compound & space group & system & method & remark & result \\
\hline
Ge2Ti2Te5 & P-3m1 & +0.75% biaxial strain in the (11-20) plane & rev-vdW-DF2 & - & lattice constant a 3.830 Å; unit cell dimension c 18.68 Å; mass density 6.185 g/cc; mean nearest-neighbour distance 2.824 Å; min. Ge–1NN distance 2.916 Å; maximum first-shell bond length around germanium 2.919 Å \\
indium gallium oxide (InGa$_3$O$_6$) & R3 & - & PET-OMAD-S (machine-learned potential) & - & lowest ω$_{opt}$(Γ) (< 0 if imaginary) 137.2 cm^-1 \\
tungsten selenide (WSe$_2$) & - & two-dimensional crystal, +0.5% biaxial strain in its plane & GGA-PBEsol & without LO-TO splitting & maximum zone-center phonon frequency (no LO-TO splitting) 308 cm^-1 \\
strontium calcium oxide (SrCaO$_2$) & R-3m & +2.4% uniaxial strain along [0001] & LDA & - & average volume per atom 15 Å³ per atom \\